DFT results

A substitutional Bi impurity at the Si site (BiSi) in monoclinic Cu<sub>2</sub>SiS<sub>3</sub> (sublattice concentration 1/6) was studied in DFT (r2SCAN), where its unit-cell edge length a equals 6.354 Å, its unit-cell parameter b equals 11.14 Å, its lattice parameter c equals 6.506 Å, its average distance from the dopant site to its 4 nearest neighbors equals 2.644 Å and its change in average atomic volume equals 3.778 %. A substitutional Au impurity at the Ga site (AuGa) in zinc blende GaN (#216) (sublattice concentration 1/16) was studied in BEEF-vdW, where its net μ<sub>spin</sub> per cell equals 1.999 μB and its maximum local spin moment equals 0.479 μB. Within MACE-MPA-0+D3(BJ) (machine-learned potential), a substitutional Rh impurity at the Si site (RhSi) in cubic CaSiO<sub>3</sub> perovskite (sublattice concentration 1/8) is found to have a ΔE<sub>sub</sub> of 7.33 eV. Within DFT (r2SCAN), ZrPtSi (#186) is found to have an electronic DOS in a window of about ±0.2 eV centered on the Fermi energy of 0.220 states/eV per atom. The (100) face of LaCuAlSi<sub>2</sub> (#119) (4.1 Å thick film) was studied in r²SCAN+SOC (remark: doubtful), where its electronic DOS in a window of about ±0.2 eV centered on the Fermi energy equals 0.685 states/eV per atom. Within r²SCAN+rVV10, the (11-20) face of SrCaCu<sub>2</sub>P<sub>2</sub> (#164) (6.0 Å thick film) is found to have a surface energy of 1.32 J m⁻². Within MACE-MPA-0 (machine-learned potential), a neutral Al-on-C antisite defect (AlC) in Al<sub>2</sub>C (#194) (54-atom supercell, C-rich conditions) is found to have a ΔE<sub>f</sub> of 3.85 eV. Within PET-OMat-S (machine-learned potential), the (100) face of RuNiGeSi (#4) (13.9 Å thick film) is found to have a surface energy of 1.75 J m⁻².